| Compound | Case | Functional | Remark | Smallest bonded Hf–O distance [Å] | Longest Hf–O bond length [Å] | Bond length between surface Hf and adsorbate O [Å] |
|---|---|---|---|---|---|---|
| bare monoclinic HfO2(-111) | surface Hf atom (bonded to 6 O, and to O of the adsorbate; 1.3 Å below the adsorbate-free surface's top heavy atom) beside intact adsorbed EtCOOH, coverage 0.76 per nm² | r²SCAN+rVV10 | at best metastable, as a reacted form is lower; a bond of the surface opens | 2.03 | 2.19 | 2.21 |